First-principles data

Calculations on an orthorhombic (Pca2_1) Hf$_{0.5}$Zr$_{0.5}$O$_{2}$(001) ferroelectric capacitor with Ti-terminated TiN(111) electrodes at zero bias (8 cation planes thick, ordered alloy, rock-salt TiN strained to fit the film, single domain, polarization counted from cubic fluorite, with Ge in place of all the outermost cations at its top interface, polarized away from the top interface) with RPBE on r2SCAN+rVV10 geometries (remark: not checked against measurements; an interface reacted; the film became distorted at an interface; the reference film became distorted at an interface) yield a Φ$_{n}$(top interface) − Φ$_{n}$(stoichiometric top interface) of 1.33 eV.

Calculations on an orthorhombic (Pca2_1) Hf$_{0.5}$Zr$_{0.5}$O$_{2}$(001) ferroelectric capacitor with Ta-terminated TaN(111) electrodes at zero bias (8 cation planes thick, ordered alloy, rock-salt TaN strained to fit the film, abrupt single-domain model, polarization counted from cubic fluorite, with 1 O removed for each outermost cation at its top interface, polarized toward the top interface) with TASK on r2SCAN+rVV10 geometries (remark: not checked against measurements; an electrode reconstructed; an electrode reconstructed in the reference capacitor) yield a Φ$_{n}$(top interface) − Φ$_{n}$(stoichiometric top interface) of -1.60 eV.

Calculations on ferroelectric orthorhombic (Pca2_1) Hf$_{0.5}$Zr$_{0.5}$O$_{2}$(111) sandwiched between short-circuited Pt(111) electrodes (6 cation planes thick, ordered alloy, fcc Pt strained to fit the film, abrupt single-domain model, polarization counted from cubic fluorite, with Al in place of all the outermost cations and 1/2 O removed for each outermost cation at its top interface, polarized away from the top interface) with PBEsol on r2SCAN+rVV10 geometries (remark: not checked against measurements; an electrode reconstructed; an electrode reconstructed in the reference capacitor) yield a Φ$_{n}$(top interface) − Φ$_{n}$(stoichiometric top interface) of 0.00 eV.

Calculations on (001)-oriented polar orthorhombic ZrO$_{2}$ (space group Pca2_1) between short-circuited (110)-oriented molybdenum electrodes (8 cation planes thick, bcc Mo strained to fit the film, abrupt single-domain model, polarization counted from cubic fluorite, with 1/2 F added for each outermost cation at its top interface, polarized toward the top interface) with PBEsol on r2SCAN+rVV10 geometries (remark: not checked against measurements) yield a Φ$_{n}$(top interface) − Φ$_{n}$(stoichiometric top interface) of 0.15 eV.

With TASK on r2SCAN+rVV10 geometries, we obtain for a metal-ferroelectric-metal stack of (001)-oriented P4mm PbTiO$_{3}$ and Pt(001) electrodes at zero bias (17 cation planes thick, ending in PbO, fcc Pt strained to fit the film, abrupt single-domain model, with Ba in place of all the outermost cations at its top interface, polarized away from the top interface) (remark: not checked against measurements) a Φ$_{n}$(top interface) − Φ$_{n}$(stoichiometric top interface) of 0.27 eV.

Calculations on (0001)-oriented wurtzite Al$_{0.67}$Sc$_{0.33}$N between shorted (111)-oriented platinum electrodes (8 cation planes thick, ordered alloy with zigzag chains of the rarer cation, fcc Pt strained to fit the film, abrupt single-domain model, with Hf in place of all the outermost cations at its top interface, polarized away from the top interface) with LDA on r2SCAN+rVV10 geometries (remark: not checked against measurements) yield a Φ$_{n}$(top interface) − Φ$_{n}$(stoichiometric top interface) of 0.56 eV.

Calculations on (0001)-oriented wurtzite Al$_{0.67}$Sc$_{0.33}$N between shorted (110)-oriented molybdenum electrodes (8 cation planes thick, ordered alloy with zigzag chains of the rarer cation, bcc Mo strained to fit the film, abrupt single-domain model, with Al in place of all the outermost cations at its top interface, polarized toward the top interface) with RPBE on r2SCAN+rVV10 geometries (remark: not checked against measurements) yield a Φ$_{n}$(top interface) − Φ$_{n}$(stoichiometric top interface) of -0.08 eV.

With LDA on r2SCAN+rVV10 geometries, we obtain for a shorted capacitor of polar (Pca21) Hf0.5Zr0.5O2 (001) between Mo(110) electrodes (8 cation planes thick, ordered alloy, bcc Mo strained to fit the film, abrupt single-domain model, polarization counted from cubic fluorite, with V in place of all the outermost cations and 1/2 O added for each outermost cation at its top interface, polarized toward the top interface) (remark: not checked against measurements; sensitive to spin) a Φ$_{n}$(top interface) − Φ$_{n}$(stoichiometric top interface) of 0.77 eV.

Calculations on (001)-oriented polar orthorhombic Hf$_{0.5}$Zr$_{0.5}$O$_{2}$ (space group Pca2_1) between short-circuited (110)-oriented tungsten electrodes (8 cation planes thick, ordered alloy, bcc W strained to fit the film, abrupt single-domain model, polarization counted from cubic fluorite, with La in place of all the outermost cations and 1/2 O removed for each outermost cation at its top interface, polarized toward the top interface) with PBEsol on r2SCAN+rVV10 geometries (remark: not checked against measurements) yield a Φ$_{n}$(top interface) − Φ$_{n}$(stoichiometric top interface) of -0.40 eV.

Calculations on a shorted thin-film capacitor of wurtzite-structured Al$_{0.67}$Sc$_{0.33}$N(0001) with Ti-terminated TiN(111) as top and bottom electrodes (8 cation planes thick, ordered alloy with zigzag chains of the rarer cation, rock-salt TiN strained to fit the film, abrupt single-domain model, with Hf in place of all the outermost cations at its top interface, polarized toward the top interface) with TASK on r2SCAN+rVV10 geometries (remark: not checked against measurements; the electrode is strained by up to 5.6%) yield a Φ$_{n}$(top interface) − Φ$_{n}$(stoichiometric top interface) of -0.91 eV.

Calculations on an orthorhombic (Pca2_1) ZrO$_{2}$(001) ferroelectric capacitor with Ti-terminated TiN(111) electrodes at zero bias (8 cation planes thick, rock-salt TiN strained to fit the film, abrupt single-domain model, polarization counted from cubic fluorite, with 1/2 O added and 1/2 H added for each outermost cation at its top interface, polarized toward the top interface) with TASK on r2SCAN+rVV10 geometries (remark: not checked against measurements; a band edge is near the Fermi level in r2SCAN+rVV10, so carriers may spill into the film in the reference capacitor; electrons in the film probably pin an interface's barrier in the reference capacitor) yield a Φ$_{n}$(top interface) − Φ$_{n}$(stoichiometric top interface) of 0.61 eV.

Calculations on ferroelectric orthorhombic (Pca2_1) Hf$_{0.5}$Zr$_{0.5}$O$_{2}$(111) sandwiched between short-circuited Ir(111) electrodes (6 cation planes thick, ordered alloy, fcc Ir strained to fit the film, abrupt single-domain model, polarization counted from cubic fluorite, with 1/2 N added for each outermost cation at its top interface, polarized away from the top interface) with LDA on r2SCAN+rVV10 geometries (remark: not checked against measurements) yield a Φ$_{n}$(top interface) − Φ$_{n}$(stoichiometric top interface) of 0.63 eV.

Calculations on (001)-oriented polar orthorhombic HfO$_{2}$ (space group Pca2_1) between short-circuited (110)-oriented tungsten electrodes (8 cation planes thick, bcc W strained to fit the film, abrupt single-domain model, polarization counted from cubic fluorite, with 1 O removed for each outermost cation at its top interface, polarized toward the top interface) with LDA on r2SCAN+rVV10 geometries (remark: not checked against measurements) yield a Φ$_{n}$(top interface) − Φ$_{n}$(stoichiometric top interface) of -1.43 eV.

Calculations on an orthorhombic (Pca2_1) Hf$_{0.5}$Zr$_{0.5}$O$_{2}$(001) ferroelectric capacitor with O-terminated RuO$_{2}$(100) electrodes at zero bias (8 cation planes thick, ordered alloy, rutile RuO2 strained to fit the film, abrupt single-domain model, polarization counted from cubic fluorite, with 1/2 O added for each outermost cation at its top interface, polarized toward the top interface) with RPBE on r2SCAN+rVV10 geometries (remark: not checked against measurements; sensitive to spin in the reference capacitor; the reference film became distorted at an interface) yield a Φ$_{n}$(top interface) − Φ$_{n}$(stoichiometric top interface) of 1.80 eV.

Calculations on ferroelectric orthorhombic (Pca2_1) Hf$_{0.5}$Zr$_{0.5}$O$_{2}$(111) sandwiched between short-circuited Rh(111) electrodes (6 cation planes thick, ordered alloy, fcc Rh strained to fit the film, abrupt single-domain model, polarization counted from cubic fluorite, with 1/2 O added for each outermost cation at its top interface, polarized away from the top interface) with PBEsol on r2SCAN+rVV10 geometries (remark: not checked against measurements) yield a Φ$_{n}$(top interface) − Φ$_{n}$(stoichiometric top interface) of 0.51 eV.

Calculations on (111)-oriented polar orthorhombic ZrO$_{2}$ (space group Pca2_1) between short-circuited (0001)-oriented ruthenium electrodes (6 cation planes thick, hcp Ru strained to fit the film, abrupt single-domain model, polarization counted from cubic fluorite, with 1 O added for each outermost cation at its top interface, polarized toward the top interface) with LDA on r2SCAN+rVV10 geometries (remark: not checked against measurements) yield a Φ$_{n}$(top interface) − Φ$_{n}$(stoichiometric top interface) of 0.25 eV.